Formula  System  Functional  Remark  Result
pair of neutral He and Sn atoms in vacuum  lowest electronic state found, classical scattering by the repulsive part of the potential, by centre-of-mass energy  scalar-relativistic Hartree-Fock  not checked against measurements  momentum-transfer cross section (at 100 eV) 1.81 Å²; momentum-transfer cross section (at 300 eV) 0.880 Å²; momentum-transfer cross section (at 1000 eV) 0.358 Å²; momentum-transfer cross section (at 3000 eV) 0.132 Å²
β-Si3N4(0001) with 6.0 OH and 6.0 NH per nm²  ordered monolayer of the silanetriol C11H26O4Si (O-H* + R-Si(OH)3 → O-Si(OH)2R* + H2O, R = 11-hydroxyundecyl)  rev-vdW-DF2  not checked against measurements; the silanes aren't cross-linked; a small difference, which magnifies errors  reaction energy per added molecule (on going from 2.00 to 4.00 per nm², negative if favourable) -0.9 eV
SiBCN (amorphous, 8 at% H, model formula Si28B24N54C8H10)  one HF molecule, at one cell's bottleneck, centred 2.46 Å from the nearest atom of the undisturbed glass, closest contact H to C 1.97 Å, at the transition state  r2SCAN+rVV10  the glass is a bond-switching model; for the intact gas, which may also react with the glass; the gas reacts beyond the saddle  harmonic wavenumber of the guest with the glass held still (highest mode) 3330 cm-1; harmonic wavenumber of the guest with the glass held still (2nd highest mode) 720 cm-1; harmonic wavenumber of the guest with the glass held still (3rd highest mode) 650 cm-1; harmonic wavenumber of the guest with the glass held still (4th highest mode) 210 cm-1; harmonic wavenumber of the guest with the glass held still (5th highest mode) 120 cm-1
Cl at the Σ27(115)[1-10] STGB in fcc Cu  one solute atom per 1.00 nm²  GGA-PBEsol  only its sign in r2SCAN was checked against measurements  Rice-Wang change in the work of separation per solute atom (negative if embrittling) (solute at its most stable site on either fracture surface) -3.45 eV